Calculated properties

Hf₄CN₃ [No. 221], neutral vacant Hf site (next to 6 N), 32-atom supercell, elemental reference states
functional: DFT (r2SCAN)
formation energy: 2.22 eV

MgIrAl₂ [No. 225], neutral vacant Ir site, 32-atom supercell, elemental reference states
functional: DFT (PBE)
formation energy: 0.80 eV

Na₃OCl [No. 221], neutral vacant O site, 40-atom supercell, elemental reference states
functional: DFT (r2SCAN)
formation energy: 5.45 eV

Ga₃Ge₂ [No. 166], neutral vacant Ga site (next to 6 Ga and 6 Ge), Ga-rich case, periodic cell with 35 atoms
functional: DFT (PBEsol)
remark: doubtful: it includes the strain energy of another functional's geometry
formation energy: 0.33 eV

TlBiSeTe [No. 160], neutral vacant Bi site, 28-atom supercell, elemental reference states
functional: PET-MAD-S 1.6 (machine-learned potential)
formation energy: 2.59 eV

α-Mg₃Sb₂, neutral vacant Sb site, Mg-rich chemical potentials, 45 atoms per supercell, biaxial ε_∥ = -1.5% in (0001)
functional: DFT (LDA)
remark: doubtful: it includes the strain energy of another functional's geometry
formation energy: 1.10 eV

ScSbSe₂Te [No. 160], neutral Se antisite on the Te site (next to 3 Sb), 30-atom supercell, elemental reference states
functional: PBE+D3(BJ)
formation energy: -0.27 eV

TiMoS₂Se₂ [No. 156], neutral vacant S site (site 2 of 4), 36-atom supercell, elemental reference states
functional: PBE+D3(BJ)
formation energy: 3.58 eV

SnSi₄C₅ [No. 156], neutral C antisite on the Si site (site 2 of 4), 40-atom supercell, elemental reference states
functional: RPBE
remark: doubtful: it includes the strain energy of another functional's geometry
formation energy: 3.81 eV

Ni [Fm-3m], neutral O interstitial, 27-atom cell, from the pure elements
functional: DFT (PBE)
formation energy: 0.72 eV

GaInSb2 [P3m1], neutral In vacancy, 36-atom cell, from the pure elements
functional: DFT (LDA)
remark: doubtful
formation energy: 1.65 eV

WMoTe₄ [No. 187], neutral H interstitial, 24-atom supercell, elemental reference states
functional: optB88-vdW
remark: doubtful: it includes the strain energy of another functional's geometry
formation energy: 0.58 eV

Al₂PAs [No. 8], neutral vacant Al site (site 2 of 6), 48-atom supercell, elemental reference states
functional: DFT (LDA)
remark: doubtful: it includes the strain energy of another functional's geometry
formation energy: 4.50 eV

In2Ga2AlP5 [Cm], neutral Cu interstitial, 30-atom cell, from the pure elements
functional: DFT (PBEsol)
formation energy: 1.80 eV

BC₂N [No. 25], neutral vacant B site, 32-atom supercell, elemental reference states
functional: DFT (PBEsol)
formation energy: 5.72 eV

Ga₂AlBSb₄ [No. 160], neutral native Sb interstitial, 32-atom supercell, elemental reference states
functional: DFT (PBEsol)
formation energy: 2.47 eV

cubic SrTiO₃, neutral vacant O site, 40-atom supercell, elemental reference states
functional: DFT (PBEsol)
formation energy: 5.39 eV

Ru3Ni [P-6m2], neutral Ru-on-Ni antisite, under +1% of biaxial strain in the (0001) plane, 36-atom cell, Ru-rich
functional: DFT (PBE)
formation energy: 0.11 eV

YScAlN₃ [No. 12], neutral Al antisite on the Sc site (site 2 of 2), 36-atom supercell, elemental reference states
functional: DFT (PBE)
formation energy: 1.89 eV

Ge₂Si [No. 12], neutral Ge antisite on the Si site, Ge-rich limit, 36-atom supercell under +0.5% (001) biaxial strain ({311} of the parent cubic lattice)
functional: PET-OMat-S (machine-learned potential)
formation energy: 0.05 eV

Fe₂PtPd [No. 139], neutral vacant Pt site, 32-atom supercell, elemental reference states
functional: SevenNet-l3i5 (machine-learned potential)
formation energy: 2.47 eV

InGa3AlSb5 [Cm], neutral Sb vacancy (next to 1 Al and 3 Ga), 30-atom cell, from the pure elements
functional: PET-OMat-S (machine-learned potential)
formation energy: 2.63 eV

CsLiBr₂ [No. 129], neutral vacant Li site, 32-atom supercell, elemental reference states
functional: DFT (r2SCAN)
remark: doubtful: it includes the strain energy of another functional's geometry
formation energy: 4.27 eV

WMoSeTe₃ [No. 156], neutral vacant Te site (site 1 of 3), 24-atom supercell, elemental reference states
functional: rev-vdW-DF2
formation energy: 2.53 eV

Pt3TeSe5 [P3m1], neutral Se vacancy (site 4 of 5), 36-atom cell, from the pure elements
functional: SevenNet-0 (machine-learned potential)
remark: doubtful: it includes the strain energy of another functional's geometry
formation energy: 0.46 eV

BeZn3O4 [I-42m], neutral O vacancy, 32-atom cell, from the pure elements
functional: DFT (PBE)
remark: doubtful: it includes the strain energy of another functional's geometry
formation energy: 3.74 eV

Ta₂Nb₃N₅ [No. 187], neutral vacant Nb site (site 2 of 2), 40-atom supercell, elemental reference states
functional: vdW-DF2
remark: doubtful: it includes the strain energy of another functional's geometry
formation energy: 2.26 eV

MgCdZnTe₃ [No. 156], neutral native Cd interstitial, 24-atom supercell, elemental reference states
functional: r2SCAN+D4
formation energy: 2.28 eV

ScInN₂ [No. 187], neutral native In interstitial, 32-atom supercell, elemental reference states
functional: DFT (LDA)
remark: doubtful: it includes the strain energy of another functional's geometry
formation energy: 6.48 eV

defect chalcopyrite ZnGa₂S₄ [No. 82], neutral native S interstitial, 35-atom supercell, elemental reference states
functional: r2SCAN+rVV10
remark: doubtful: it includes the strain energy of another functional's geometry
formation energy: 1.87 eV

Sn3PbSe4 [Pm-3m], neutral Se-on-Pb antisite, 32-atom cell, from the pure elements
functional: PET-OMat-S (machine-learned potential)
formation energy: 2.34 eV

WMoN₂ [No. 194], neutral Mo antisite on the W site, 32-atom supercell, elemental reference states
functional: SevenNet-0 (machine-learned potential)
formation energy: -0.47 eV